Calculated properties

crystal & case & method & remark & log10 of the first-order pre-exponential factor for reaction of the adsorbed species in s⁻¹ at 400 °C & log10 of the rate constant from the adsorbed state in s⁻¹ at 400 °C \\
\hline
clean (0001) facet of Ru & reaction [C4H10O3P]H* + MoO2Cl2 → [C4H10O3P]MoOCl2(OH)* at a full inhibitor layer of butylphosphonic acid (bound by BuPO3H2 → PC4H10O3* + ½ H2; 5.7 per nm²), supercell area 1.57 nm², p_gas = 10 Pa & transition-state theory on r2SCAN+rVV10 & not checked against measurements; an inhibitor lifts off the surface, over an unknown barrier; an unconfirmed saddle; its electronic state is in doubt; the adsorbed precursor is ionized, so this holds only at about one per cell; the reference layer relaxed to a lower form; with estimated vibrations & 12.3 & 1.6 \\